With HSE06 hybrid DFT, we obtain for ZnSnTeO6 in P312 a total magnetic moment per atom of 0.0 Bohr magnetons per atom.
Calculations on Zn2SeCl2 in I-4m2 with r2SCAN+rVV10, averaged at 300 K yield a mean hole effective mass mh* of 0.86 m0.
Calculations on Cs2Na2ZrTe4 in C222 with r2SCAN+rVV10 yield a ΔEf of -1.2 eV per atom.
Calculations on B1 zinc telluride with r2SCAN+rVV10 yield a minimum ħω_p over polarizations of 4.88 eV, a solar-weighted absorptance of a planar surface of 53 %, a localized surface plasmon resonance quality factor −ε1/ε2 at 633 nm of 0.00, a reflectivity R(λ = 633 nm) of 37 %, a visible light transmittance of a film 10 nm thick of 32 % and a difference in %R between polarizations (λ = 633 nm) of 0 points.
Calculations on RbCu2S2 in Pnnm with rev-vdW-DF2 yield a ΔEf of -0.6 eV per atom.
With r2SCAN meta-GGA, we obtain for Ga2GeO5 in P-1 a ρ of 5.74 g/cm^3, a decomposition energy ΔEd (compound minus competing phases) of 12 meV atom⁻¹ and a cohesive energy per atom of 4.94 eV per atom. In experiments on Ga2GeO5 (Pnnm), the density is 4.98 g/cm³.
With DD-r2SCANH with spin-orbit coupling, we obtain for K2SiSb2 in Ibam a calculated bandgap of 1.4 eV.
Calculations on Rb2PtCl4F2 in I4/mmm with HSE06 hybrid DFT yield a calculated bandgap of 3.2 eV.
With r2SCAN+rVV10, we obtain for RbTl2BO3 in P213 a ρ of 7.02 g/cm^3, a decomposition energy ΔEd (compound minus competing phases) of 13 meV atom⁻¹ and a cohesive energy per atom of 4.61 eV per atom.
With DFT-LDA, we obtain for HgPb2 in I4/mmm a calculated bandgap of 0.0 eV.
Calculations on IrAl3 in Pm-3n with r2SCAN meta-GGA yield a total magnetic moment per atom of 0.0 Bohr magnetons per atom.
With r2SCAN, for one domain at 0 K, we obtain for NbVO5 in P4 an absolute c-axis piezoelectric strain coefficient d33 of 22.9 pC/N.